With rigid-ion Morse (force field), we obtain for geikielite (MgTiO₃) (under uniaxial strain of -1.5% in the [0001] direction) an energy relative to the unstrained structure of 1.795 meV per atom and a uniaxial stress (tension positive) of -3.617 GPa. With HSE06 hybrid DFT, we obtain for ZrPt₂Sn in P4₂/mmc a theoretical E_g of 0.00 eV.